When GaP (space group F-43m, No. 216) (under (111)[1-10] shear, all other stress components relaxed) is calculated with r2SCAN meta-GGA, the separation of the gallium–phosphorus neighbours most extended by the load when sheared to 17.5% strain is 2.392 angstrom, the separation of the gallium–phosphorus neighbours most extended by the load when sheared to 21% strain is 2.405 angstrom, the separation of the gallium–phosphorus neighbours most extended by the load when sheared to 24.5% strain is 2.420 angstrom, the separation of the gallium–phosphorus neighbours most extended by the load when sheared to 28% strain is 2.434 angstrom, the separation of the gallium–phosphorus neighbours most extended by the load when sheared to 31.5% strain is 2.448 angstrom and the separation of the gallium–phosphorus neighbours most extended by the load when sheared to 35% strain is 2.463 angstrom.